## gaseous Si(SiMe3)F3, name: trifluoro(trimethylsilyl)silane
PBE0-D3(BJ)//ωB97X-D3(BJ) results
remark: not checked against measurements; the ion is at best metastable; a dipole-bound anion wouldn't show in this basis
EA_adiab: -0.38 eV